Task: estimate the r2SCAN+D3(BJ) result for a substitutional potassium impurity at the bismuth site in rhombohedral bismuth selenide (1 of 14 replaced).
Answer: a 4.155 Å, lattice parameter c 29.10 Å, ⟨d⟩ from the doped site to its 6 NNs 3.181 Å and relative change in volume per atom -0.458 %

Q: What does HSE06 give for a substitutional germanium impurity at the gallium site in cubic VFe2Ga (space group #225) (1 of 8 replaced)?
A: The calculated max. energy gap near E_F is 0.986 eV and the calculated ε(lowest unoccupied) − ε(highest occupied) is 0.000 eV.

Q: What does PBEsol give for a (110) film of YSi2 (about 8 Å thick, with Sc for the outermost Y)?
A: The DOS near E_F (about ±0.2 eV) is 0.457 states/eV per atom.

Task: estimate the rev-vdW-DF2 result for a (110)-oriented surface of tetragonal Pd3CuIn2 (space group #123) (9.2 Å thick film).
Answer: work function 4.75 eV

Q: What does r²SCAN give for a neutral sulfur vacancy in rhombohedral RbLaS2 (space group #166) (28-atom cell, chemical potentials of the pure elements)?
A: The formation energy is 5.28 eV.

Task: estimate the MACE-MPA-0+D3(BJ) (machine-learned potential) result for a neutral native oxygen interstitial in tetragonal lithium strontium orthosilicate (Li2SrSiO4) (space group #121) (32-atom cell, chemical potentials of the pure elements).
Answer: formation energy 1.56 eV

Q: What does PBEsol give for monoclinic WInO4 (space group #14)?
A: The formation energy from the elements is -1.89 eV atom⁻¹.

Task: estimate the r²SCAN result for Pt substituting for Cu in CuPN2 (space group I-42d) (1 in 8).
Answer: a 4.508 Å, lattice parameter c 7.671 Å, ⟨d⟩ from the doped site to its 4 NNs 2.187 Å and relative change in volume per atom 1.881 %